Q: What does G0W0@ωB97X-D3(BJ)//ωB97X-D3(BJ) give for gaseous Ir(EtCp)(cod) (name: (1,5-cyclooctadiene)(ethylcyclopentadienyl)iridium) (remark: not checked against measurements)?
A: The binding energy of occupied level 31, counted from the highest, with levels of like energy grouped is 27.1 eV.